DFT results

compound, space group, system, functional, remark, result
electron-attachment-induced fragmentation of vapor-phase GeF2Cl into GeFCl⁻ and neutral F, -, -, PBE0-D3(BJ)//ωB97X-D3(BJ), not checked against measurements, thermochemical threshold energy at 0 K 1.85 eV
oxygen vacancy (V_O) in the vicinity of the Si4O5N2/Si(001) interface, -, "4.3 Å inside amorphous Si4O5N2 from interface 1, site with 2 bonds to Si, EF set at EV of Si, exchange with O2 molecules", HSE06, one site in one model; not checked against measurements, formation energy (charge +2) 7.78 eV; formation energy (charge +1) 7.67 eV; formation energy (charge 0) 5.45 eV
the reaction Co(iPr-dad)* → Co* + iPr-dad* on Al/Co-terminated CoAl(110), -, "iPr-dad: 1,4-diisopropyl-1,4-diazabutadiene", rev-vdW-DF2, the program warned about an electronic state; DFT didn't follow the whole path, Co-N distance in the transition state (breaking bond) 2.62 Å; magnitude of the transition state's imaginary frequency (rigid slab) 125 cm-1; net Bader charge on the adsorbate in the transition state -1.58 e; zero-point correction to the forward barrier 0.01 eV
"dissociative (e,2e) reaction of gas-phase WHF leading to neutral WF and the H⁺ ion", -, -, ωB97M-V//ωB97X-D3(BJ), not checked against measurements, thermochemical threshold energy at 0 K 16.58 eV
CH2CNH surface species on a CoSi2(111) slab with silicon termination, -, -, rev-vdW-DF2, -, N-H bond length within the adsorbate 1.03 Å
gaseous Mo(PF3)5, -, -, ωB97M-V//PBE0-D3(BJ), -, ground-state spin multiplicity 1
amorphous InGaZnO_x (In/Ga/Zn molar ratio 4/2/3), -, "In atom (with a share of the trapped electrons; neighbours O at 2.06, 2.21 and 2.24 Å; nearest metal In at 2.84 Å; 4.22 Å from the defect) at interstitial H (charge -1; as a hydroxyl; nearest metals Zn at 2.4 Å, In at 2.6 Å, In at 2.6 Å, In at 3.0 Å and In at 3.0 Å)", LAK ΔSCF on r2SCAN geometries, "not checked against measurements; a learned potential made the glass; it may ionize in a larger cell; metals trap two of the electrons, and in HSE06 such forms are almost never as stable as charge +1; includes a lasting rearrangement of the glass; without the cell's charged background, about 0.2 eV higher per unit of positive charge", core-level In 3d binding-energy shift (relative to its element's mean in the defect-free film) -0.41 eV
free-standing (001) slab of polar orthorhombic (Pca21) ZrO2 with 6 cation layers, -, "27 Å² surface cell, each face with 1 O replaced at 2 F per O, polar along [001], faces identified by polarization as cut", r2SCAN+rVV10, "not checked against measurements; the film left that phase as it relaxed, and what it became depends on the search", mean cation Bader charge in cation layer 1 (counted from the polarization's positive face) 2.69 e; mean cation Bader charge in cation layer 2 (counted from the polarization's positive face) 2.67 e; mean cation Bader charge in cation layer 3 (counted from the polarization's positive face) 2.67 e; mean cation Bader charge in cation layer 4 (counted from the polarization's positive face) 2.67 e; mean cation Bader charge in cation layer 5 (counted from the polarization's positive face) 2.67 e; mean cation Bader charge in cation layer 6 (counted from the polarization's positive face) 2.69 e
"1,2,4-triazole adsorbed on diamond(100)-(2×1), with one H on each dimer atom", -, "coverage 0.99 per nm², intact", r2SCAN+rVV10, -, net Bader charge on the adsorbate 0.00 e; vacuum level shift on adsorption 0.05 eV
second intermediate in the aqueous cleavage of the Si-N bond of Si(NH2)F2-NHSiH3 (a cluster model of silicon nitride) by water, -, "3 further explicit waters, in pure water, associative path; at this point: adduct", B3LYP-D4/C-PCM, -, Si-N distance (bond to the leaving group) 1.731 Å; Si-O distance (new bond) 1.715 Å; angle between the new bond and the bond to the leaving group 119 degrees
amorphous SiO2 with 4.1 OH/nm², -, "reaction O-[C3H9Si]* + Hf(MeCp)2Me(OMe) → O-Hf(MeCp)2(OMe)* + [C3H9Si]Me (Hf(MeCp)2Me(OMe) = methoxo(methyl)bis(methylcyclopentadienyl)hafnium) at a full inhibitor layer of (dimethylamino)trimethylsilane (bound by SiMe3(NMe2) + H* → SiC3H9* + C2H7N; 2.8 per nm²), in-plane cell area 1.45 nm², pressure of the gas 10 Pa", transition-state theory on ωB97M-V//r2SCAN+rVV10, "not checked against measurements; from a constrained structure, not a true saddle; one patch of a glass that a learned potential made; the slab has a lower form; with estimated vibrations", log10 of the rate constant of the reaction from the adsorbed state in s⁻¹ (250 °C) -23.5
gas-phase protolysis WH2Cp2 + HI → WHCp2I + H2, -, -, ωB97X-D3(BJ), -, "activation entropy at 298 K and 1 bar (from separated reactants, singlet path) -135.6 J/(mol K); zero-point contribution to the activation enthalpy (from separated reactants, singlet path) 4.8 kJ/mol"
moly disilicide (MoSi2), No. 139, "Ge_Mo at the (110) stacking fault, R = 1/4[1-11]", r²SCAN, not checked against measurements, "segregation energy (on the site nearest the fault plane, negative if bound) -0.223 eV; segregation energy (on the lowest site near the fault, negative if bound) -0.348 eV"
monoclinic hafnium dioxide, No. 14, "oxygen-site vacancy adjacent to fluorine incorporated on the oxygen sublattice, charge 0, spin 1/2, on the O site with 4 Hf at a mean 2.20 Å and the O site with 3 Hf at a mean 2.08 Å, about C1 symmetry, nucleus: Hf with 5 O at 2.09 to 2.22 Å and 1 F at 2.21 Å, with the most spin", PBEsol on HSE06 geometries, "hardly checked against measurements for such a metal; the orbital term is left out, and may be large; the isotropic part lacks core polarization", isotropic ¹⁷⁷Hf hyperfine coupling a -5.71 MHz; axial ¹⁷⁷Hf hyperfine coupling b (A∥ = a + 2b) 7.62 MHz
amorphous InGaZnO4 (cooled at 3 K/ps), -, "O atom (bonded to 2 In, 1 Ga and 1 Zn; 3.03 Å from the defect) at an O vacancy holding one H (charge -1; as H on metal; the missing O was bonded to 1 In, 1 Ga and 2 Zn; nearest metals Ga at 1.7 Å, Zn at 1.9 Å, In at 2.4 Å, Zn at 2.5 Å and Ga at 3.5 Å)", LAK on r2SCAN geometries, "such values missed their lab check; a learned potential made the glass; it may ionize in a larger cell; metals trap two of the electrons, and in HSE06 such forms are almost never as stable as charge +1", quadrupole coupling C_Q of ¹⁷O -1.95 MHz
O_i in a-Ga-Zn-O (Ga:Zn = 5:1), -, "where at net charge 0 the defect is a peroxide dumbbell, its two O ends bound to Ga at 1.94/2.03 Å and 1.91/2.08 Å respectively", DD-PBE0, "a learned potential made the glass; not checked against measurements, and a related check on crystals missed; one site in one model", transition level below conduction band (0/-2) 2.36 eV; transition level above valence band (0/-2) 2.29 eV
W–Se divacancy in freestanding monolayer 2H-WSe2, -, -, dielectric-dependent range-separated hybrid r2SCAN, -, highest stable charge 1 e; lowest stable charge -2 e
reactant complex of the gas-phase oxidative addition Ru(tmm)(CO)2 + NH3 → RuH(NH2)(tmm)(CO)2, -, singlet; tmm: trimethylenemethane, ωB97M-V//ωB97X-D3(BJ), not checked against measurements, enthalpy at 298 K relative to the separated reactants -119.2 kJ/mol
aqueous cleavage of the Si-Si bond of SiF-Si under the dimer of a nine-atom cage cut from Si(100) and capped with H (a cluster model of silicon) by F⁻, -, "3 additional explicit H₂O, etchant at 1 mol L⁻¹, associative reaction path", ωB97M-V/C-PCM//B3LYP-D4, "this method missed its lab check; in ωB97M-V/SMD it lies below a neighboring minimum, so is no barrier from that side", "Gibbs energy of the first transition state relative to the separated reactants (Si-F forms, 25 °C) 28.2 kJ/mol"
diamond cubic Si, Fd-3m, "Ge on Si's site next to Zn on Si's site, charge 0, spin 1, about Cs symmetry, nucleus: Si with 4 Si at 2.36 to 2.37 Å, 7.73 Å from the atom with the most spin, mean of 2 alike", DD-PBE0 on HSE06 geometries, the ground state is unsure, net spin on the atom (in its Voronoi cell) 0.031 electrons
reaction TaCl2* + H* → TaCl* + HCl* on Si-terminated TaSi2(10-12), -, -, rev-vdW-DF2, this method puts whole depositions too far uphill, reaction energy (each species adsorbed separately) 1.34 eV
gas-phase reaction Nb((CH3)3CN)(N(CH3)2)3 → Nb((CH3)3CN)(CH3NCH2)(N(CH3)2) + HN(CH3)2, -, -, RPBE//PBE0-D3(BJ), the same calculation in ωB97M-V missed its lab check on main-group barriers; the saddle lies below the separated products, activation enthalpy at 298 K (one step) 136.0 kJ/mol
gas-phase reaction ZnH(SiH3)⁻ → ZnH⁻ + SiH3, -, -, ωB97M-V//ωB97X-D3(BJ), not checked against measurements, dissociation energy at 0 K 2.19 eV
Mg-doped monoclinic HfO2 (P21/c) with Mg on 3.12% of cation sites and charge-compensating vacancies on 1.56% of O sites, -, "on a (001) polar-phase template at -1% epitaxial strain, in its own energetically favored orientation, one Hf31MgO63 quasirandom configuration", r2SCAN+rVV10, -, effective coordination number of Mg 5.8; mean bond length of Mg 2.106 Å; effective coordination number of Hf 6.6; mean bond length of Hf 2.112 Å; effective coordination number of O 3.4; mean bond length of O 2.113 Å